ωB97X-D3(BJ) predicts that gaseous LaCl3(PMe3)⁺ (doublet, cation of: trichloro(trimethylphosphine)lanthanum) has a centre-to-ligand La–Cl distance of 2.579 angstrom, a lanthanum–phosphorus distance of 3.433 angstrom, a smallest ∠(Cl–La–Cl) of 102 °, a largest Cl–La–Cl bond angle of 103 °, a θ_min(Cl–La–P) of 64 ° and a largest Cl–La–P bond angle of 65 °.
ωB97X-D3(BJ) gives gaseous LaCl2(NiPr2)⁻ (doublet, anion of: dichloro(diisopropylamido)lanthanum) a centre-to-ligand La–Cl distance of 2.704 angstrom, a lanthanum–nitrogen distance of 2.356 angstrom, a ∠Cl–La–Cl of 109 °, a θ_min(Cl–La–N) of 118 ° and a largest Cl–La–N bond angle of 120 °.
ωB97X-D3(BJ) predicts that gaseous LaCl2(OtBu) (name: (tert-butoxo)dichlorolanthanum) has a centre-to-ligand La–Cl distance of 2.626 angstrom, a lanthanum–oxygen distance of 2.127 angstrom, a ∠Cl–La–Cl of 121 °, a θ_min(Cl–La–O) of 114 ° and a largest Cl–La–O bond angle of 115 °.